{"compound": "SiO2 over Si3N4", "system": "O atom (bonded to 3 Si at 1.78 to 1.92 Å; 4.4 Å from the defect's centre; 1.7 Å into the amorphous SiO2 from the interface) at an O vacancy (charge +2; 5.2 Å into the amorphous SiO2 from the interface) in a stack", "method": "HSE06", "remark": "one small model of the interface", "ground-state intrinsic atomic orbital charge q_IAO of O [e]": -0.82}
{"compound": "the aqueous oxidation of the Si-H bond of SiH(NH2)2-H (a cluster model of hydrogen-rich nitride or polysilazane) by HO2⁻", "system": "3 further explicit waters, etchant at 1 mol/L, multistep oxidation", "method": "PBE0-D3(BJ)/SMD//B3LYP-D4", "remark": "this method missed its lab check; probably overstates the barrier, as another protonated group would leave first", "maximum Gibbs energy rise from the reactants or any minimum to a later transition state at 25 °C [kJ/mol]": 62.9, "log10 of the Eyring rate constant per bond (s⁻¹) at 25 °C and 1 M etchant": 1.8}
{"compound": "amorphous InGaZnO4 of low density (5.53 g/cm³)", "system": "O atom (neighbours Ga at 1.83 Å (which has 4 O), Zn at 2.05 Å (4 O), In at 2.31 Å (4 O), In at 2.60 Å (6 O); 3.31 Å from the defect) at an O vacancy holding one H (charge 0; as H on metal; the missing O was bonded to 2 In and 1 Ga; nearest metals In at 1.7 Å, In at 2.1 Å, Ga at 2.9 Å, Zn at 3.0 Å and Ga at 3.1 Å)", "method": "r²SCAN", "remark": "not checked against measurements; a learned potential made the glass; it may ionize in a larger cell; this form is never the stable one in HSE06", "¹⁷O a_iso [MHz]": -55.2, "smallest-magnitude principal value of the ¹⁷O hyperfine tensor [MHz]": -47.1, "principal ¹⁷O HFCC (middle in magnitude) [MHz]": -47.3, "largest-magnitude ¹⁷O A-tensor principal component [MHz]": -71.3}
{"compound": "otherwise bare AlN(0001) with a 2x2 array of Al adatoms", "system": "reaction B(C2H5)3(g) → B(C2H5)2* + C2H5* (dissociative adsorption; B(C2H5)2 goes to the Al adatom and C2H5 to the Al rest atom) at an adatom and the nearest rest atom (bare Al and bare Al), 1.00 nm² cell", "method": "r²SCAN+rVV10", "remark": "its k-points omit Γ, so the gap may be too wide", "vacuum-referenced highest occupied level of the unreacted slab [eV]": -4.51, "position of the initial slab's lowest empty electronic state relative to E_vac [eV]": -3.00}
{"compound": "monoclinic ZrO2", "system": "complex of Ge substituting for Zr and the O self-interstitial (Ge_Zr–O_i), charge +1, spin 1/2, about C1 symmetry, nucleus: O with 1 Ge at 1.86 Å and 2 Zr at 2.08 to 2.19 Å, 3.33 Å from the atom with the most spin", "method": "PBEsol on HSE06 geometries", "¹⁷O hyperfine coupling (Axx + Ayy + Azz)/3 [MHz]": -8.71, "anisotropic part b of the ¹⁷O hyperfine interaction (A∥ = a_iso + 2b) [MHz]": -10.9, "e²qQ/h for ¹⁷O [MHz]": -3.58, "spin density integrated over the atom's Voronoi cell [electrons]": 0.068}
{"compound": "interstitial O in a non-crystalline In-Ga-Zn mixed oxide (In:Ga:Zn = 2:1:2 by moles of metal)", "system": "charge -2, as an oxide ion, with O bonded to Zn at 1.85 Å, Zn at 2.02 Å, In at 2.05 Å", "method": "r²SCAN", "remark": "a learned potential made the glass", "maximum harmonic wavenumber ν̃_max of the defect atoms, host held fixed [1/cm]": 622, "Bader charge on that O atom [e]": -1.26}
{"compound": "amorphous In-Ga mixed oxide with a molar In-to-Ga ratio of 3:1", "system": "O atom (neighbours Ga at 1.78 Å (which has 3 O), In at 2.07 Å (6 O), In at 2.22 Å (6 O); H at 2.26 Å; 1.92 Å from the defect) at an O vacancy with one H 3.9 Å away (charge 0; as H on metal; the missing O was bonded to 1 In and 2 Ga; the metals nearest to the vacant site are Ga at 1.4 Å, In at 2.2 Å, In at 2.5 Å, In at 2.6 Å and In at 3.6 Å)", "method": "LAK on r²SCAN geometries", "remark": "not checked against measurements; a learned potential made the glass; this form is never the stable one in HSE06", "¹⁷O a_iso [MHz]": -36.3, "smallest-magnitude principal value of the ¹⁷O hyperfine tensor [MHz]": -17.7, "principal ¹⁷O HFCC (middle in magnitude) [MHz]": -18.4, "largest-magnitude ¹⁷O A-tensor principal component [MHz]": -72.7}
{"compound": "polar orthorhombic HfO2", "space_group": "Pca2_1, no. 29", "system": "complex of C substituting for O and Sr substituting for Hf (CO–SrHf), in its lowest form at each charge", "method": "DD-r²SCAN", "remark": "the supercell may bias an open shell's anisotropy; not checked against measurements", "dΔE_f/dε for (001) in-plane biaxial strain (positive in tension), q = +1, εF = 0 at the VBM [meV/%]": -227, "strain derivative of the defect formation energy under uniaxial tension along [100], charge state +1, Fermi level at the VBM [meV/%]": -120}
{"compound": "antipolar o-Hf0.25Zr0.75O2 (Pbca) with 3.12% Mg cation substitution compensated by 1.56% vacancies on the O sublattice", "system": "stress-free, one quasi-random Zr24Hf7MgO63 cell", "method": "r²SCAN", "remark": "not checked against measurements", "E − E_Pca2_1 [meV per formula unit]": -8.6}
{"compound": "adsorbed Y monomer on ML 1T-SnS2", "method": "r²SCAN+rVV10", "remark": "this method missed its lab check on metal adatoms; may depend on the cell and k-mesh", "Ead, free-atom reference (negative for exothermic adsorption) [eV]": -6.008}
{"compound": "clean GaSb(110) surface", "system": "reaction SbH3(g) → SbH2* + H* (dissociative adsorption; SbH2 goes to the Ga atom and H to the Sb atom) at two bonded surface atoms (bare Ga and bare Sb), 1.58 nm² cell", "method": "rev-vdW-DF2//r²SCAN+rVV10", "remark": "r2SCAN+rVV10 missed its lab check on barriers", "activation energy from the adsorbed state [eV]": 0.72, "ΔE‡ measured from the infinitely separated reactants [eV]": 0.24, "reverse barrier [eV]": 0.55}
{"compound": "amorphous Ga2O3", "system": "O atom (bonded to 3 Ga at 1.81 to 2.05 Å) (the lower in coupling of 2 such), defect-free, quenched sample 8", "method": "r²SCAN with semicore states", "remark": "such values missed their lab check; a learned potential made the glass", "oxygen-17 quadrupolar coupling C_Q [MHz]": 4.93}